PBEsol gives Sb_P (q = 0) in La2Ni2SbP [P-6m2] (24-atom cell, chemical potentials of the pure elements) a defect formation energy of 0.86 eV.
LDA predicts that Pt substituting for Ru (site 4 of 4) in Ru7Ni3 [P-6m2] (14.3% Pt) has a DOS near EF (about ±0.4 eV) of 1.194 states/eV per atom, a spin polarisation of the electronic states near the Fermi level of -12.37 %, a total magnetic moment per cell of 0.854 μ_B and a largest local magnetic moment (spin contribution) of 0.426 μ_B.
HSE06 predicts that the (001) face of cesium mercury gallium telluride (CsHg2GaTe4) [I222] (d_slab = 18.9 Å) has a nearest-neighbor distance averaged over all atoms of 2.810 Å, a slab thickness d between the centres of the outermost atoms of 18.15 Å and a minimum interatomic distance of 2.638 Å.
HSE12 gives Y_Sn in L12 Ni3Sn (1 in every 8 substituted) a DOS near EF (about ±0.4 eV) of 0.333 states/eV per atom.
SevenNet-l3i5 (machine-learned potential) gives the (10-10) surface of Ti3TaNb2Ru6 [P-3m1] (7.6 Å film) a surface formation energy of 1.63 J m⁻².
r²SCAN predicts that Ca3SbBr3 [Pm-3m] has an electron effective mass m* of 0.42 mₑ.
r²SCAN gives the (100) face of Hf-Rh-Al compound HfRh2Al5 [I4/mmm] (d_slab = 8.1 Å) a nearest-neighbor distance averaged over all atoms of 2.549 Å, a slab thickness d between the centres of the outermost atoms of 6.208 Å and a minimum interatomic distance of 2.430 Å.
HSE06 predicts that Vac_P (q = 0) (site 1 of 2) in ordered InP0.4Sb0.6 [Cm] (40-atom supercell) (remark: doubtful) has a total magnetic moment per cell of 0.496 μ_B and a largest local magnetic moment (spin contribution) of 0.034 μ_B.